DFT results

Task: estimate the r2SCAN result for MnTl2GeCl6 (R-3, #148) (remark: not the ground state).
Answer: largest spin moment on one atom 4.522 μB

Q: What does HLE16 give for Va_N^0 in C3N (Cmmm, #65) (32-atom cell) (remark: doubtful: differences from other cells or methods may come from unequal k-meshes, smearings or other settings)?
A: The largest spin moment on one atom is 2.124 μB.

Task: estimate the PBEsol result for a (1 0 0) slab of MnMg4STe4 (I-4, #82) (19.7 Å film).
Answer: largest spin moment on one atom 4.267 μB

Task: estimate the HSE06 result for Mo_Ta in TaLaNaKO5 (P4/nmm, #129) (1 in 4) (remark: doubtful: two programs disagree under PBEsol).
Answer: largest spin moment on one atom 0.523 μB